Calculated properties

crystal; space group; system; theory; result
Ti6In2N; Fm-3m; -; PBEsol+DMFT; "maximum long-time d-shell magnetic moment in the paramagnetic phase 0.295 μB; maximum instantaneous local moment of a d shell 1.653 μB; quasi-particle mass in units of the bare band mass 1.345"
TiWSe2Te2; P-6m2; -; PBEsol+DMFT; "maximum long-time d-shell magnetic moment in the paramagnetic phase 0.152 μB; maximum instantaneous local moment of a d shell 1.603 μB; quasi-particle mass in units of the bare band mass 1.096"
Nb4Ti3Mo2; P-3m1; at the lattice parameters of Nb4W3Mo2; PBEsol+DMFT; "maximum long-time d-shell magnetic moment in the paramagnetic phase 0.291 μB; maximum instantaneous local moment of a d shell 1.755 μB; quasi-particle mass in units of the bare band mass 1.177"
ScV3B8; P6/mmm; -; PBEsol+DMFT; "maximum long-time d-shell magnetic moment in the paramagnetic phase 0.137 μB; maximum instantaneous local moment of a d shell 1.765 μB; quasi-particle mass in units of the bare band mass 1.165"
FeCu2Ga4; I4/mmm; at the lattice parameters of FeCu2Al4; PBEsol+DMFT; "maximum long-time d-shell magnetic moment in the paramagnetic phase 0.794 μB; maximum instantaneous local moment of a d shell 1.814 μB; quasi-particle mass in units of the bare band mass 1.714"
In3VSe4; I-43m; -; PBEsol+DMFT; "maximum long-time d-shell magnetic moment in the paramagnetic phase 0.000 μB; maximum instantaneous local moment of a d shell 1.791 μB"
ZrV2B6; P6/mmm; -; PBEsol+DMFT; "maximum long-time d-shell magnetic moment in the paramagnetic phase 0.266 μB; maximum instantaneous local moment of a d shell 1.803 μB; quasi-particle mass in units of the bare band mass 1.255"
Zr2Ti3Ir; R-3m; -; PBEsol+DMFT; "maximum long-time d-shell magnetic moment in the paramagnetic phase 0.147 μB; maximum instantaneous local moment of a d shell 1.632 μB; quasi-particle mass in units of the bare band mass 1.138"
MgCuO2; Cmme; -3% uniaxial deformation along [010]; PBEsol+DMFT; "maximum long-time d-shell magnetic moment in the paramagnetic phase 0.856 μB; maximum instantaneous local moment of a d shell 0.934 μB"
Ta5Mo; P-3m1; -; PBEsol+DMFT; "maximum long-time d-shell magnetic moment in the paramagnetic phase 0.080 μB; maximum instantaneous local moment of a d shell 1.734 μB; quasi-particle mass in units of the bare band mass 1.012"
LaRuP; P4/nmm; -; PBEsol+DMFT; "maximum long-time d-shell magnetic moment in the paramagnetic phase 0.000 μB; maximum instantaneous local moment of a d shell 1.456 μB; quasi-particle mass in units of the bare band mass 1.033"
Cr3Co6InGa2; Immm; -; PBEsol+DMFT; "maximum long-time d-shell magnetic moment in the paramagnetic phase 2.725 μB; maximum instantaneous local moment of a d shell 3.171 μB"